- Ta4Cr3RuN4 in I4mm: mBEEF volume 11.0 Å³/atom